Simulation summary

hexagonal Ga3Ca4Si5 (space group P-6m2, #187) by r2SCAN -> reflectivity at 555 nm 32 %, visible light transmittance of a film 10 nm thick 47 %, reflectance contrast between polarisations at 555 nm 11 points